With HSE06+SOC, we obtain for conduction electrons in BaSr$_{5}$S$_{6}$ (space group C2/m, #12) a Seebeck coefficient at 300 K (doping 1e+18 per cm³) of -495 μV/K, a Seebeck coefficient at 300 K (doping 1e+19 per cm³) of -299 μV/K, a Seebeck coefficient at 300 K (doping 1e+20 per cm³) of -125 μV/K and a Seebeck coefficient at 300 K (doping 1e+21 per cm³) of -28 μV/K.
With r2SCAN meta-GGA, we obtain for 14H-SiC (space group P3m1, #156) (remark: signs depend on the cell's orientation) a second-harmonic coefficient (d33) of 10.9 pm/V, a second-harmonic coefficient (d31) of -5.69 pm/V and a second-harmonic coefficient (d22) of 0.00 pm/V.
Calculations on MnP$_{4}$O$_{12}$ (space group P2$_{1}$, #4) with r2SCAN+U and HSE06 yield an elastic constant (C11) of 109 GPa, an elastic constant (C12) of 26.9 GPa, an elastic constant (C13) of 21.8 GPa, an elastic constant (C22) of 109 GPa, an elastic constant (C23) of 3.4 GPa and an elastic constant (C33) of 37.4 GPa.
With r2SCAN meta-GGA, we obtain for Cu$_{2}$Al$_{2}$Se$_{3}$S (space group C2, #5) (calculated at 300 K) a lattice thermal conductivity within one 100 nm grain (a) of 2.5 W/(m K), a lattice thermal conductivity within one 100 nm grain (b) of 2.5 W/(m K) and a lattice thermal conductivity within one 100 nm grain (c) of 2.3 W/(m K).
With r2SCAN+SOC, we obtain for conduction electrons in Hg$_{3}$BeTe$_{4}$ (space group P-43m, #215) (remark: The undoped crystal's own electrons and holes change the coefficient by 10 μV/K or more up to 10¹⁸ per cm³ at 600 K and up to 10¹⁸ at 900 K, and the second set's often at heavier doping and lower temperature too. Those values hang on the gap, and on giving electrons and holes the same relaxation time. r2SCAN usually makes a gap too narrow. HSE06 gives these bands a gap of 0.63 eV) a highest power factor over relaxation time (with a coefficient of at least 100 microvolt per K, 300 K) of 0.71 ×10¹⁰ W/(m K² s) and a highest power factor over relaxation time (with a coefficient of at least 100 microvolt per K, 600 K) of 2.1 ×10¹⁰ W/(m K² s).
With r2SCAN meta-GGA, we obtain for NaNbO$_{2}$F$_{2}$ (space group P2$_{1}$/c, #14) a highest phonon frequency of 940 cm-1, a mean phonon frequency of 314 cm-1, a Debye temperature of the mean phonon frequency of 603 K, a widest phonon gap of 16 cm-1, a zero point energy of 58.4 meV/atom and an isochoric specific heat at 298 K of 0.650 J/(g K).
With HSE06+SOC, we obtain for p-type conduction in Hg$_{2}$CdZnS$_{4}$ (space group I-42m, #121) a Seebeck coefficient at 900 K (doping 1e+18 per cm³) of 719 μV/K, a Seebeck coefficient at 900 K (doping 1e+19 per cm³) of 522 μV/K, a Seebeck coefficient at 900 K (doping 1e+20 per cm³) of 327 μV/K and a Seebeck coefficient at 900 K (doping 1e+21 per cm³) of 152 μV/K.
Calculations on zircon-type HfSiO$_{4}$ with r2SCAN meta-GGA yield a mean linear thermal expansion (1000 K) of 4.4 ppm/K and a mean linear thermal expansion (1300 K) of 4.5 ppm/K.
With r2SCAN+rVV10, we obtain for AgAlSe$_{2}$ (space group P4$_{2}$/m, #84) (calculated at 300 K) a lattice thermal conductivity (a) of 1.0 W/(m K), a lattice thermal conductivity (b) of 1.0 W/(m K) and a lattice thermal conductivity (c) of 3.8 W/(m K).
With r2SCAN+rVV10, we obtain for CsHoCoSe$_{3}$ (space group Cmcm, #63) a volume of 28.9 Å³ per atom.
Calculations on AuTeI (space group P2$_{1}$/c, #14) with r2SCAN+rVV10 and r2SCAN yield a strongest infrared line of 129 cm-1, a strongest infrared line's intensity of 73.2 km/mol, a total infrared intensity of 145 km/mol and a highest polar longitudinal frequency of 184 cm-1.
With r2SCAN meta-GGA, we obtain for Rh$_{3}$VS$_{4}$ (space group P-43m, #215) (calculated at 300 K) a median free path (heat carriers) of 23 nm, a median speed (heat carriers) of 2.7 km/s and a median lifetime (heat carriers) of 8.2 ps.
With r2SCAN+rVV10, we obtain for Ba$_{3}$SrTe$_{4}$ (space group Cmmm, #65) a vibrational free energy (50 K) of 14 meV/atom, a vibrational free energy (100 K) of 6 meV/atom, a vibrational free energy (200 K) of -27 meV/atom, a vibrational free energy (298 K) of -72 meV/atom, a vibrational free energy (600 K) of -255 meV/atom and a vibrational free energy (1000 K) of -557 meV/atom.
With r2SCAN meta-GGA, we obtain for Na3B3O5(OH)2 (space group Pnma) a rms displacement along one axis at 298 K (Na) of 0.115 Å, a rms displacement along one axis at 298 K (H) of 0.147 Å, a rms displacement along one axis at 298 K (B) of 0.093 Å and a rms displacement along one axis at 298 K (O) of 0.107 Å.
With r2SCAN+SOC, we obtain for p-type conduction in TmIr$_{3}$B$_{2}$ (space group P6/mmm, #191) (remark: The undoped crystal's own electrons and holes change the coefficient by 10 μV/K or more up to 10²¹ per cm³ at 300 K, up to 10²¹ at 600 K and up to 10²¹ at 900 K, and the second set's often at heavier doping and lower temperature too. Those values, of which some even have their sign reversed, hang on the overlap, and on giving electrons and holes the same relaxation time. r2SCAN can close a real gap. In the DFT code and without spin-orbit coupling, HSE06 gives these bands no gap) a Seebeck coefficient at 300 K (doping 1e+18 per cm³) of -11 μV/K, a Seebeck coefficient at 300 K (doping 1e+19 per cm³) of -11 μV/K, a Seebeck coefficient at 300 K (doping 1e+20 per cm³) of -11 μV/K and a Seebeck coefficient at 300 K (doping 1e+21 per cm³) of -10 μV/K.
Calculations on electrons in YVO4 (space group I41/amd) with PBEsol on HSE06 bands yield a drift mobility at 300 K (a) of 19 cm²/(V s) and a drift mobility at 300 K (c) of 27 cm²/(V s).